First-principles data

* Y2Pt3AuGa4 (P-4m2), neutral Pt vacancy (5-fold site), 30-atom cell, from the pure elements: MS-PBEl (remark: doubtful: it includes the strain energy of another functional's geometry) formation energy 2.4 eV
* LaZnAl2Si (No. 107), neutral point defect Si(Zn), 25-atom cell, from the pure elements: AM05 (remark: doubtful: it includes the strain energy of another functional's geometry) formation energy 0.1 eV
* cesium copper tribromide (No. 139), neutral point defect V(Br) (site 1 of 2), 30-atom cell, from the pure elements: MACE-MPA-0+D3(BJ) (machine-learned potential) formation energy 1.4 eV
* NaAlP2Se6, neutral point defect Al(Na) in a sheet, 40-atom cell, from the pure elements: WC (remark: doubtful: it includes the strain energy of another functional's geometry) formation energy 2.3 eV
* SrPbTeO6 (No. 149), neutral point defect O(i), 27-atom cell, from the pure elements: HSE06 formation energy 1.6 eV
* Nb2Co3Cu (R-3m), neutral Cu-on-Co antisite, 24-atom cell, from the pure elements: r²SCAN (remark: doubtful: the cells may be in different spin or electronic states, so their differences needn't come from the stated change) formation energy 0.1 eV
* Ni2Cu3Al3 (No. 189), neutral point defect C(i), 24-atom cell, from the pure elements: WC (remark: doubtful: it includes the strain energy of another functional's geometry) formation energy 2.3 eV
* BiTeO4 (No. 9), neutral point defect Bi(Te) (6-fold site), 24-atom cell, from the pure elements: LAK (remark: doubtful: it includes the strain energy of another functional's geometry) formation energy 3.2 eV
* Be2CdZn2Se5 (No. 160), neutral point defect V(Cd), 40-atom cell, from the pure elements: OFR2 (remark: doubtful: it includes the strain energy of another functional's geometry) formation energy 2.4 eV
* Zr3Mo3N4 (No. 155), neutral point defect N(i), 40-atom cell, from the pure elements: PBEsol formation energy -0.9 eV
* Sc4Ga3Ge (Pmm2), neutral Ge-on-Sc antisite (next to 6 Ga and 1 Ge), 32-atom cell, from the pure elements: HSE06 (remark: doubtful: it includes the strain energy of another functional's geometry) formation energy 2.5 eV
* TiFeCoGa (No. 216), neutral point defect V(Co), 32-atom cell, from the pure elements: PET-OMat-S (machine-learned potential) formation energy 1.7 eV
* Y3Rh2AgIn3 (No. 157), neutral point defect V(In), 27-atom cell, from the pure elements: r²SCAN formation energy 1.2 eV
* ZrFeGa5 (P4/mmm), neutral Ga vacancy (12-fold site), 28-atom cell, from the pure elements: r²SCAN formation energy 0.9 eV
* CsCu4S3 (P4/mmm), neutral Cs vacancy, 32-atom cell, from the pure elements: r2SCAN+SOC (remark: doubtful: it includes the strain energy of another functional's geometry) formation energy 2.5 eV
* Sc4Ga2CN (P-3m1), neutral Ga-on-Sc antisite (next to 3 C), 32-atom cell, from the pure elements: r²SCAN formation energy 1.9 eV